When the Gd_La defect in tetragonal Rh5LaSrAs2 (space group P4/mmm) (1 out of 4) is calculated with PBEsol, the electronic density of states near the Fermi level (within about 0.4 eV) is 0.526 states/eV per atom, the spin polarization around the Fermi energy is 0.60 %, the total spin magnetic moment of the cell is 7.032 Bohr magnetons and the largest atomic spin magnetic moment is 6.930 Bohr magnetons.
When a (010)-oriented film of Zn3Sr2O5 (thickness t ≈ 8 Å (ordered-cell indices), Cd substitution at the outermost Zn sites) is calculated with PBEsol, the mean nearest-neighbour distance is 2.080 Å, the vertical distance between the top and bottom atoms is 6.988 Å and the nearest-neighbor distance between a substituted site and the rest of the film is 2.114 Å.